{"formula": "ScIn₃N₄ (scandium indium nitride)", "sg": "P3m1", "case": "-1.6% (0001) biaxial strain", "xc": "PBEsol", "volume per atom [Å³/atom]": 14.8}
{"formula": "Ba3Mg2Ta3Sb10", "sg": "Amm2", "xc": "PBE", "density of states within about 0.4 eV of the Fermi energy [states/eV per atom]": 0.661}
{"formula": "SiC", "sg": "R-3m", "xc": "PBE+D3", "lowest zone-center optical phonon frequency (negative if imaginary) [cm-1]": 204.0}
{"formula": "MgS", "sg": "P63mc", "xc": "HSE06", "calculated minimum direct energy gap [eV]": 4.450}